HSE06 hybrid DFT predicts that Sc2GeC in No. 160 (remark: without LO-TO splitting) has a top optical phonon of 565 cm⁻¹.
r2SCAN+rVV10 gives NbMo2Si6 in C222 (+2% biaxial strain in the (001) plane, other dimensions held) a density of states within about 0.2 eV of the Fermi level of 0.272 states/eV per atom, an energy relative to the unstrained cell of 15.84 meV/atom and a mean in-plane stress, positive in tension of 8.780 GPa.
DFT-LDA gives Zn3Cd3SeTe5 in No. 156 a volume of 29 Å³ per atom.
DFT (PBEsol) predicts that In2GaAlAs4 in I-42m has a volume of 25 Å³ per atom.
DFT (PBEsol) predicts that LaYTl2S4 in No. 10 ((001)-plane biaxial strain: +0.8%) has a static permittivity of 25.
HSE06 hybrid DFT predicts that ScPdP in No. 216 (cell parameters taken from ScPdAs) has a theoretical band gap of 0.9 eV.
r2SCANh gives ScInN2 in No. 47 a theoretical band gap of 2.3 eV.
HISS gives In2Al2N3Sb in No. 6 a volume of 16 Å³ per atom.
PET-MAD-S 1.6 (machine-learned potential) gives Li2AgCu2 in No. 139 (remark: doubtful: the cell and its end members may not have kept one structure) an energy of mixing from Ag3Cu2 and Li3Cu2 in the I4/mmm structure of -72.84 meV/atom.
r2SCAN meta-GGA predicts that Hf4RhAg in No. 123 has a resistivity at 300 K of 22 μΩ cm.
r2SCAN meta-GGA predicts that Na2HfZr3N6 in No. 8 has a static permittivity of 36.
MACE-MPA-0 (machine-learned potential) gives In5GaTe4 in C2/m a transverse speed of sound in a polycrystal of 1.528 km/s and an elastic Debye temperature of 161.0 K.